DFT results

r2SCAN meta-GGA gives the (110) face of Mg2Sc2Co (I4/mmm, No. 139) (thickness t = 8.8 Å) a spin polarization ratio near the Fermi energy of 20.25 % and a largest atomic spin magnetic moment of 1.379 Bohr magnetons.
HSE12s predicts that the point defect Sn_As in Sc10Sb3As3 (P-62m, No. 189) (1/6 substitution) has an average DOS within approximately ±0.4 eV of the Fermi level of 0.614 states/eV per atom.
DFT (PBEsol) gives the point defect Al_B in MoB3 (molybdenum triboride) (R-3m, No. 166) (1/24 substitution) an energy of substitution of 3.32 eV.
r²SCAN+rVV10 gives Li substituting for Ti in TiS3 (P21/m) (1 in 8) an energy of substitution of 4.40 eV.
DFT (PBEsol) gives a neutral Ti vacancy in Ti3Si (Pm-3n) (32-atom cell, Si-rich) a ΔEf of 0.91 eV.
r2SCAN meta-GGA predicts that a (0001) slab of CrAl3 (around 9 angstroms thick, outermost aluminum swapped out for zinc) has an average DOS within approximately ±0.2 eV of the Fermi level of 0.379 states/eV per atom, a spin polarization ratio near the Fermi energy of 23.77 % and a largest atomic spin magnetic moment of 3.876 Bohr magnetons.
PET-OMAD-S (machine-learned potential) predicts that WSnS3Te (Imm2) has a G_VRH of 17.50 GPa, a polycrystalline Young's modulus (Hill) of 42.78 GPa, a Poisson's ratio (Voigt–Reuss–Hill average) of 0.222, a speed of sound (longitudinal, polycrystalline) of 2.911 km/s, a shear sound speed (polycrystalline) of 1.740 km/s and a ΘD (elastic) of 195.5 K.
DFT (PBEsol) gives In4NP2As (Pmm2) an average DOS within approximately ±0.4 eV of the Fermi level of 0.046 states/eV per atom.
vdW-DF-C09 gives the (100) face of TaIrZn2 (I-4m2, No. 119) (thickness t = 10.4 Å) (remark: doubtful: it includes the strain energy of another functional's geometry) a specific surface energy of 2.77 J m-2.
HSE06 hybrid DFT gives the (100) face of VPd2NiGe2 (P21/m, No. 11) (thickness t = 6.2 Å) a calculated bandgap energy of 0.00 eV.
vdW-DF gives the point defect Pt_Al in rhombohedral perovskite BiAlO3 (1/8 substitution) a net spin magnetic moment per cell of 1 Bohr magnetons and a largest atomic spin magnetic moment of 0.579 Bohr magnetons.
HISS predicts that CoRh2Pd12 (C2/m, No. 12) has a spin polarization ratio near the Fermi energy of -65.09 % and a largest atomic spin magnetic moment of 2.514 Bohr magnetons.
PET-OMat-S (machine-learned potential) gives VWMoGe6 (Fmm2, No. 42) a G_VRH of 116.2 GPa, a polycrystalline Young's modulus (Hill) of 276.5 GPa, a Poisson's ratio (Voigt–Reuss–Hill average) of 0.190, a speed of sound (longitudinal, polycrystalline) of 5.726 km/s, a shear sound speed (polycrystalline) of 3.543 km/s and a ΘD (elastic) of 468.8 K.
DFT-LDA predicts that the neutral point defect V_F in NaHF2 (sodium bifluoride) (Pnnm, No. 58) (32-atom supercell, elemental reference states) (remark: doubtful: it includes the strain energy of another functional's geometry) has a ΔEf of 6.70 eV.
r2SCAN meta-GGA predicts that In substituting for Mg in MgNi4Sb (F-43m) (1 in 4) has a lattice parameter a of 6.837 Å, an average distance from the dopant site to its 16 nearest neighbors of 2.898 Å and a volume change per atom of 1.351 %.
N12 gives the point defect N_O (next to 3 Ga and 1 Ni) in inverse spinel nickel gallate (Imma, No. 74) (1/16 substitution) (remark: not the ground state; doubtful: it includes the strain energy of another functional's geometry) an energy of substitution of 3.59 eV.
WC gives the point defect P_O in NbO (niobium monoxide) (Pm-3m, No. 221) (x_P = 16.7%) an average DOS within approximately ±0.4 eV of the Fermi level of 0.385 states/eV per atom.
HSE06 hybrid DFT predicts that Ga4As3Sb (C2221, No. 20) has a calculated largest gap near EF of 0.864 eV and a calculated E_gap (HOMO-LUMO) of 0.864 eV. When GaAs0.75Sb0.25 (alloy, F-43m) is measured, the band gap is 1.08 eV (film, 300 K, photoemission).
DFT (PBEsol) gives a (001) slab of Sc3Ir2Ga4 (ca. 14 Å thick, in the ordered crystal's own setting, outermost Ga sites occupied by Zn) an average DOS within approximately ±0.2 eV of the Fermi level of 0.660 states/eV per atom.
DFT (PBEsol) predicts that the (001) surface of Ti5O2 (C2/c) (13.4 Å film) has a work function Φ of 3.11 eV.
SevenNet-0 (machine-learned potential) predicts that Ti4Co3Ni (Amm2, No. 38) (remark: doubtful: the cell and its end members may not have kept one structure) has a ΔE_mix vs. Cmcm TiCo and Cmcm TiNi of 7.235 meV/atom.
DFT (PBEsol) predicts that the (11-20) surface of Co3Ni2Ag (P-6m2) (3.8 Å film) has a magnetic moment per atom of 1.17 μ_B/atom.
DFT-LDA gives the (001) face of AgCuAu2Sn2 (Immm, No. 71) (thickness t = 20.3 Å) (remark: doubtful: it includes the strain energy of another functional's geometry) a specific surface energy of 0.97 J m-2.
DFT (PBEsol) gives the (110) face of SrCa2Ga (P4/mmm, No. 123) (thickness t = 7.9 Å) a specific surface energy of 0.52 J m-2.
r2SCAN meta-GGA gives the point defect Sn_Ga (site 4 of 7) in Ga7P3As4 (Imm2, No. 44) (1/14 substitution) an energy of substitution of 1.95 eV.
r²SCAN+SOC gives Hf2N (dihafnium nitride) (P-3m1, No. 164) an average DOS within approximately ±0.4 eV of the Fermi level of 0.600 states/eV per atom.
DFT (PBEsol) predicts that the neutral point defect V_N (site 2 of 3) in Ti3Hf2C2N3 (Imm2, No. 44) (50-atom supercell, elemental reference states) has a ΔEf of 2.70 eV.
MACE-MPA-0 (machine-learned potential) predicts that the (001) face of CrAl2 (I41/amd, No. 141) (thickness t = 17.3 Å) has a specific surface energy of 1.48 J m-2.
HSE06 hybrid DFT gives Fe2CoNi (Pmmm, No. 47) an average DOS within approximately ±0.4 eV of the Fermi level of 0.400 states/eV per atom, a spin polarization ratio near the Fermi energy of -50.45 % and a largest atomic spin magnetic moment of 3.179 Bohr magnetons.
BEEF-vdW predicts that Co4Al3Ga5 (P-43m, No. 215) has an average DOS within approximately ±0.4 eV of the Fermi level of 0.642 states/eV per atom and a ΔE_mix vs. Fm-3m CoAl2 and Fm-3m CoGa2 of -1.709 meV/atom.
DFT (PBEsol) gives Ga substituting for B in Ca2IrB (R3m) (1 in 13) (remark: doubtful) an energy of substitution of -0.61 eV.
DFT (PBEsol) predicts that the point defect Br_O in zircon gadolinium vanadate (1/24 substitution) has a net spin magnetic moment per cell of 43 Bohr magnetons and a largest atomic spin magnetic moment of 6.883 Bohr magnetons.